Within r²SCAN, SnRh$_3$Sr$_2$ [R$\bar{3}$m, #166] is found to have a computed band gap of 0.00 eV.

HgCd$_2$Mg$_3$Se$_6$ [P3m1, #156] was studied in GGA-PBEsol, where its atomic volume equals 27.3 Å3/atom.

SnNiZr [P6$_3$mc, #186] (on the lattice of ZrPdSn) was studied in PBEsol+DMFT, where its max. long-lived d moment (PM state) equals 0.023 μB, its maximum instantaneous local moment of a d shell equals 1.011 μB and its quasi-particle mass in units of the bare band mass equals 1.175.

Within SCAN, Al$_7$AuBa$_2$ [P$\bar{4}$m2, #115] is found to have an electronic density of states near the Fermi level (within about 0.2 eV) of 0.357 states/eV per atom.

MgZnGa [F-43m] was studied in GGA-PBEsol, where its Debye temperature (elastic) equals 300.2 K.

MgTi [P-6m2] was studied in r²SCAN, where its atomic volume equals 19.5 Å3/atom.

Within r²SCAN, ZnAu$_3$Hf$_2$ [P4mm, #99] is found to have a density of 15.53 g/cm³, an average distance from each atom to its closest neighbor of 2.836 Å, a unit-cell parameter a of 3.474 Å, a c lattice constant of 8.977 Å and a ⟨d⟩ from the Zn site to its 10 NNs of 2.875 Å.

Within GGA-PBEsol, MnHgCl2 [C2/m] (+0.8% biaxial strain in the (010) plane) (remark: doubtful) is found to have a computed band gap of 0.71 eV.

Within HLE17, HfZrBa$_2$O$_6$ [Fm$\bar{3}$m, #225] is found to have a computed band gap of 3.77 eV.

Measurements on MnZnF6 (R-3) find a saturation moment per atom of 0.359 μB (LiSbF6 type, 4.2 K, magnetization vs 1/H). MnZnF$_6$ [R$\bar{3}$, #148] was studied in GGA-PBEsol, where its magnetization M equals 0.38 μ_B/atom.

Within HSE, zinc blende GeC is found to have a computed band gap of 2.41 eV.

Mg2La2Pd [I4/mmm] (-1.5% biaxial strain in the (001) plane) was studied in GGA-PBEsol, where its atomic volume equals 25.9 Å3/atom.